[HSE06] Al₂P₄Sr₃ [C2/c], substitutional As on the P site (AsP) (site 1 of 2), 1 in 16: theoretical widest gap in the density of states around EF = 1.974 eV, theoretical E_gap (HOMO-LUMO) = 1.974 eV
[HSE06] Hf₃La₂O₉ [I23], neutral vacancy on the Hf sublattice (VHf), 28-atom cell: theoretical widest gap in the density of states around EF = 1.843 eV, theoretical E_gap (HOMO-LUMO) = 1.299 eV, cell spin magnetic moment = 4 Bohr magnetons, highest spin magnetic moment among all atomic sites = 0.882 Bohr magnetons
[OFR2] InS₄Sc₈ [I4/m], neutral native Sc interstitial (Scᵢ), 26-atom cell, from the pure elements (remark: doubtful: it includes the strain energy of another functional's geometry): E_f = 2.8 eV
[TPSSh] 2H-SnS2 [P-3m1], Ge substituting for Sn, 1 in 9: theoretical widest gap in the density of states around EF = 2.039 eV, theoretical E_gap (HOMO-LUMO) = 2.039 eV [experiment: undoped SnS2 (2H, P-3m1): band gap 2.2 eV (indirect)]
[HSE06+D3] AuPS2 [Pm], sheet, 2 layers: mean nearest-neighbor separation = 2.102 Å, thickness d from the bottommost to the topmost atom = 8.159 Å, mean interlayer d-spacing = 5.228 Å
[HSE06] Co₅Ru₂, (0001)-oriented slab, about 14 Å thick ({111} on the underlying cubic axes), with Ir for the outermost Ru: work function = 5.5 eV
[HISS] Sc5Si2Te2, (001) film, about 11 Å thick (on the ordered crystal's own axes), with Ga for the outermost Sc: electronic density of states near the Fermi level (within about 0.2 eV) = 0.531 states/eV per atom
[r2SCAN] Sr2Cu2O3 [C2/m]: theoretical bandgap = 2.1 eV
[HSEsol] ordered GaAs₀.₄Sb₀.₆ (100) surface [I4̄m2], 8.4 Å film: theoretical bandgap = 1.1 eV
[LDA] AlCoCuIr, (110)-oriented slab, about 8 Å thick, with Ga for the outermost Al: magnetic moment = 0.3 Bohr magnetons per atom
[r²SCAN+D3(BJ)] AtNTh [P4/nmm], freestanding sheet, 2 layers: electron affinity χ = 2.8 eV
[HSE12s+SOC] H₂HfSe [R3̄m], freestanding sheet, 2 layers: theoretical bandgap = 1.4 eV